| crystal | system | functional | remark | minimum E_seg with respect to an equivalent bulk MoSi2 site (negative if bound) [eV] |
|---|---|---|---|---|
| interstitial H at the (112)[1-10] symmetric tilt grain boundary in C11b MoSi2 | areal solute density 1.22 atoms/nm² | r²SCAN | not checked against measurements | -0.95 |